- Nb3Mo7 (P4/mmm): r²SCAN compression modulus 243 GPa
- Al2AsP (P-4m2): r2SCANh formation energy per atom -0.71 eV per atom
- pyrite-type CdO2: HSE06 computed electronic band gap 3.06 eV
- Pr5Ge2Te2 (Cmce): r2SCAN+rVV10 (remark: 4f moments left out) largest local moment 0.27 Bohr magnetons, saturation magnetization 0.00 T, modulus of the electron spin polarization P(EF) 0.00 %, energy by which FM order is favored over the best competing order -10 meV per magnetic atom
- CoNi3Ge4 (Pm): r²SCAN compression modulus 147 GPa
- ZnIn2SnN4 (Pmn21): HSE06 computed direct gap Eg^dir 0.99 eV, computed Eg (with SOC) 0.99 eV
- Hf2ZnSb3 (P-4m2), (113) slab: r²SCAN E_vac − EF 4.48 eV
- HfTi2P (P42/n): r²SCAN density ρ 7.62 g/cm³, ΔE vs. competing phases 70 meV atom⁻¹, atomization energy per atom 5.65 eV per atom, DOS(EF) 0.60 per eV per atom
- RbGd2CuSe4 (Cmcm): r²SCAN net magnetization 0.00 Bohr magnetons per atom
- chalcopyrite CdSnP2 (I-42d): a search for surface states (r2SCAN+rVV10) (remark: may differ on a face or cut of like energy) computed extension of empty surface states into the gap from the conduction band edge 0.00 eV, computed extent of occupied surface states into the band gap 0.00 eV, computed energy range of the band gap covered by surface states 0.00 eV
- Cr3Pd13 (I4/mmm): r²SCAN net magnetization 0.00 Bohr magnetons per atom
- Zn3Ni2Mn4O12 (C2/c): r2SCAN+U volume per atom 10.3 Å^3/atom
- Ga2SbP (P-4m2): r2SCAN+rVV10 formation energy per atom -0.28 eV per atom
- Pd2CdSi (Cmcm): r²SCAN net magnetization 0.00 Bohr magnetons per atom
- Cu2CdSnTe2S2 (C2), (31-1) slab: r2SCAN+rVV10 (remark: may be polar) surface formation energy 0.52 J m-2
- Cd2Sn2SbAs3 (C2), F interstitial (F_i): the study of a defect (r2SCAN+rVV10, against HSE06's band edges) ΔEf of the defect at midgap under optimal growth conditions for its formation 1.05 eV, energy to form the interstitial from its elemental reservoir at a mid-gap Fermi level -2.64 eV